First-principles data

According to HISS + transition-state theory with a kT/h prefactor, dangling bond on a silicon atom with two nitrogen and one oxygen nearest neighbors, in the vicinity of the Si4O5N2/Si(001) interface (1.9 Å into the amorphous Si4O5N2 from interface 1, total charge 0, reaction: Si• + H2O → Si-OH + H) (remark: one path at one site in one model; an end point may not be fully relaxed; more than one step, with one saddle converged; not checked against measurements) has a log10(k_rev/s⁻¹) with zero-point energy correction at 125 °C of 1.3 and a log10(k_rev/s⁻¹) with zero-point energy correction at 400 °C of 6.3.
According to ωB97M-V//ωB97X-D3(BJ), gaseous TiCl3(OtBu) (name: (tert-butoxo)trichlorotitanium) (remark: not checked against measurements) has a vertical IP of 10.93 eV, an EA (vertical) of 1.61 eV, an adiabatic electron affinity Eea of 2.38 eV and a vertical detachment energy of the anion of 2.97 eV.
At the one-shot HSE06 on r2SCAN+rVV10 orbitals and geometries level, the 10-cation-layer brookite TiO2(001) slab in vacuum (indexed on a 9.2 × 5.4 × 5.1 Å cell, bare) (remark: not checked against measurements) shows a surface energy σ (mean of both faces) of 0.94 J/m².
At the rev-vdW-DF2 level, the band of the bend of OH bonded to three In (the lower in wavenumber of 2 such; 3 modes per cell) at the reacting site before the step O-H* + HfCl4 → O-HfCl3* + HCl on hydroxylated bixbyite In2O3(111), with 3.4 bridging OH per nm² (1.8 nm² cell) (remark: not checked against measurements) shows an IR intensity per cell from the dynamic dipole normal to the surface of 5.2 km/mol.
At the RPBE//r2SCAN+rVV10 level, the reaction MoCl5 → MoCl4* + Cl* on bare NiAl(110) (0.92 nm² cell) (remark: not checked against measurements) shows an adsorbed-product state energy with respect to the isolated reactants (with annealing of the surface) of -1.51 eV.
At the rev-vdW-DF2 on r2SCAN+rVV10 geometries level, one Ne atom in amorphous hydrogenated carbon (a-C:H) containing 36 at.% hydrogen (C96H54 model) (remark: not checked against measurements; the glass is a bond-switching model) shows a median over 5 cells of the minimum solution energy (relative to the free gas, negative if bound) of -0.12 eV.
According to DFT-r2SCAN, sub-stoichiometric tetragonal HfO2 (P42/nmc) with 3.12% uncompensated vacancies on O sites (clamped to the polar phase's (111) plane at +2% biaxial strain, in its own lowest orientation, Hf32O62 cell) (remark: not checked against measurements; the tetragonal cell is distorted, and is tetragonal only on average) has an average high-frequency dielectric constant ε∞ of 4.97.
According to r2SCAN on HSE06 geometries, a nitrogen-on-oxygen substitution in polar orthorhombic HfO2 (Pca21) (charge +2, spin 1/2, on the O site with 3 Hf at a mean 2.10 Å, about C1 symmetry, nucleus: N with 1 O at 1.39 Å and 2 Hf at 2.10 to 2.20 Å, part of the defect and with the most spin) (remark: the electron may be partly the host's own) has a ¹⁴N quadrupole coupling constant e²qQ/h of -7.10 MHz and an atomic spin population (Voronoi partitioning) of 0.744 electrons.
According to r2SCAN+rVV10//rev-vdW-DF2, CCHCHCC adsorbed on the Al/Ir termination of IrAl(110) (remark: the same calculation in rev-vdW-DF2 missed its lab check) has an E_form using CH4 gas and H2 gas as references of 7.70 eV.
At the r2SCAN+rVV10 level, TiF4 bound to hydroxylated monoclinic ZrO2(-111), areal density of bridging OH 4.5/nm² (coverage 0.75 per nm², intact) (remark: a bond of the surface opens) shows a minimum F-Zr distance between adsorbate F and surface Zr of 2.18 Å, a minimum Ti-O distance between adsorbate Ti and surface O of 1.99 Å, a minimum H-bond length, surface O-H···F (H···acceptor distance) of 1.72 Å and a largest change in Ti-F bond length on adsorption of 0.190 Å.
According to HSE06 + Boltzmann transport with a constant mean free path, high-temperature LaIr2Si2 (r2SCAN structure) (remark: the same calculation in r2SCAN missed its lab check; so anisotropic that a polycrystal's value can lie far from the mean) has an apparent carrier density 1/(e·abs(⟨RH⟩)) at 295 K of 2.41 ×10²² cm⁻³ and a Hall mobility μH at 295 K per nanometer of mean free path of 1.70 cm2/V·s.
At the DFT-r2SCAN level, an O atom (bonded to 1 In and 3 Zn; 2.99 Å from the defect) at interstitial H (charge -1; as H on metal; nearest metals Zn at 1.7 Å, In at 2.0 Å, Zn at 2.5 Å, Ga at 3.1 Å and Zn at 3.1 Å) in amorphous indium gallium zinc oxide with an atomic ratio of In:Ga:Zn = 1:1:2 (remark: not checked against measurements; a learned potential made the glass; usually not the lowest form at this charge; without the cell's charged background, about 0.2 eV higher per unit of positive charge; with the core hole its sign may differ) shows an initial-state O 1s core-level binding energy shift relative to the O average in the defect-free film of -0.08 eV and an initial-state contribution to the O 1s binding energy shift, referenced to the same atom with no defect present of -0.10 eV.
At the ωB97M-V//r2SCAN+rVV10 level, HfCl4 on clean α-MoO3(010) (coverage 0.77 per nm², intact) (remark: not checked against measurements) shows an adsorption energy, defined as E(adsorbate/surface) − E(surface) − E(free adsorbate) of -0.61 eV.
According to scalar-relativistic r2SCAN, an isolated neutral Ti–Pb atom pair (lowest electronic state found, positive if the Pb end is positive) has an electric dipole moment at an internuclear distance of 0.7 Å of -2.66 D, an electric dipole moment at an internuclear distance of 0.8 Å of -2.47 D, an electric dipole moment at an internuclear distance of 0.9 Å of -2.65 D, an electric dipole moment at an internuclear distance of 1 Å of -3.23 D, an electric dipole moment at an internuclear distance of 1.1 Å of -5.83 D and an electric dipole moment at an internuclear distance of 1.2 Å of -6.41 D.
At the TASK on r2SCAN geometries level, the P-4m2 phase of Si3Ge with bismuth substituted for 2.08% of its germanium atoms (2.5×10²⁰ dopants per cm³) (ordered alloy, periodic array of neutral dopants, at the undoped r2SCAN lattice, no spin-orbit coupling) (remark: the same calculation in HSE06 missed its lab check; the sampled k-points may miss some valleys) shows a Fermi level relative to the valence band maximum of 0.953 eV, a m*e,opt of 0.439 m0 and an unscreened plasma frequency of 0.888 eV.
At the a collision-limit estimate on ωB97M(2)//PBE0-D3(BJ) level, the gas-phase reaction HfI(OMe)3 → Hf(OMe)3 + I (remark: not checked against measurements) shows a log10 of the upper limit to the high-pressure-limit rate constant (s⁻¹) at 200 °C of -22.9, a log10 of the upper limit to the high-pressure-limit rate constant (s⁻¹) at 300 °C of -15.6 and a log10 of the upper limit to the high-pressure-limit rate constant (s⁻¹) at 400 °C of -10.5.
According to DFT-HSE06, interstitial Sn in hexagonal La2O3 (P-3m1) (in the lowest form on its migration path) (remark: not checked against measurements) has a lowest principal elastic dipole moment at charge 0 (positive sign: defect expands the lattice) of 19.6 eV, a middle principal value of the elastic dipole tensor Pij at q = 0 (positive = expands the crystal) of 30.5 eV and a highest principal component of the elastic dipole tensor, P_max (charge state 0, positive for expansion of the host) of 35.8 eV.
At the HSE06 (relaxed in HSE06) level, interstitial molecular O2 in amorphous InGaZnO4 quenched at 3 K/ps (at a site beside a void where it rests at charge 0 as a triplet O2 molecule, with O bonded to Zn at 2.43 Å, and O bonded to no metal) (remark: a learned potential made the glass; not checked against measurements, and a related check on crystals missed; one site in one model; includes a lasting rearrangement of the glass) shows an effective correlation energy U_eff of 0.14 eV.
According to r2SCAN+rVV10, Ba-doped polar orthorhombic HfO2 (Pca2₁) with Ba on 3.12% of cation sites and charge-compensating vacancies on 1.56% of O sites ((111) film at +3% biaxial strain, one quasi-random Hf31BaO63 cell, uniform polarization reversal with the polar and spacer layers swapping roles) has a volume per cation site (TS) of 35.71 Å³ and a calculated Eg (at the transition state) of 4.60 eV.
According to B2GP-PLYP-D3(BJ)//ωB97X-D3(BJ), gas-phase SH⁺ formation via e⁻ + SiF2(SH) → SiF2 + SH⁺ + 2e⁻ (remark: not checked against measurements) has a thermochemical threshold Eth(0 K) of 12.06 eV.
At the r2SCAN+rVV10 level, polar orthorhombic (Pca21) HfO2 with Sr on 3.12% of the cation sites and compensating vacancies on 1.56% of the O sites (stress-free, one quasi-random Hf31SrO63 cell, single domain, axis 1 the long one and 3 along the polarization as counted from fluorite) (remark: not checked against measurements) shows a d33 of -2.1 pm/V, a d31 of -2.2 pm/V, a d32 of -2.4 pm/V, a d15 of -2.6 pm/V, a d24 of 5.8 pm/V and a d33,f piezo coefficient of a clamped thin film (c-axis direction) of -3.60 pm/V.
According to DFT (LDA), wurtzite-structure AlN containing 8.33 at.% calcium and 8.33 at.% hafnium relative to total cations ((0001) film at -1% biaxial strain, one quasi-random Al40Ca4Hf4N48 cell) (remark: not checked against measurements) has a basal-plane static dielectric constant at fixed strain of 8.97 and a static k value along c at fixed strain of 11.15.
At the r2SCAN-D4//ωB97X-D3(BJ) level, the RhH(OAc)⁺ + OAc + 2e⁻ channel in electron ionization of gas-phase RhH(OAc)2 (remark: not checked against measurements) shows a thermochemical threshold Eth(0 K) of 11.80 eV.
At the scalar-relativistic r2SCAN level, an isolated neutral I–Xe atom pair (lowest electronic state found) shows an energy of the next electron configuration found above the lowest at 1.2 Å separation of 0.67 eV, an energy of the next electron configuration found above the lowest at 1.3 Å separation of 0.48 eV, an energy of the next electron configuration found above the lowest at 1.4 Å separation of 0.14 eV, an energy of the next electron configuration found above the lowest at 1.5 Å separation of 0.24 eV, an energy of the next electron configuration found above the lowest at 1.6 Å separation of 0.57 eV and an energy of the next electron configuration found above the lowest at 3 Å separation of 0.99 eV.